First-principles data

* hexagonal Ag12Al5Sn [P-62m]: MACE-MPA-0 (machine-learned potential) (remark: without LO-TO splitting) maximum zone-center phonon frequency (no LO-TO splitting) 240 cm⁻¹
* Zr4PtCu [I422], +2% biaxial strain in the (100) plane, other dimensions held: DFT-HSE06 DOS within ~0.2 eV of EF 0.674 states/eV per atom
* thortveitite-type indium disilicate, +2% uniaxial strain along [001], other dimensions held: HSE06@PBE computed direct gap Eg,dir 4.558 eV
* monoclinic Au2Zn2F7 [C2/m]: DFT-PBEsol theoretical density 5.498 g/cm3, mean NN distance 1.970 Å, lattice constant a 6.263 Å, unit cell dimension b 9.218 Å, c lattice constant 6.881 Å, conventional-cell β 90.60 °
* CrB-type YGe [Cmcm]: DFT-r2SCAN K0 84 GPa
* Ba2Zn7Al [P-4m2]: SevenNet-0 (machine-learned potential) K0 36 GPa
* orthorhombic Cu2CrSiSe4 [Pmn21], +3.6% biaxial strain in the (100) plane, other dimensions held: DFT-r2SCAN net spin moment 0.50 Bohr magnetons per atom
* monoclinic In2Al4AsPSb4 [Cm]: DFT (LDA) (remark: doubtful: it includes the strain energy of another functional's geometry) ΔHf -0.16 eV/atom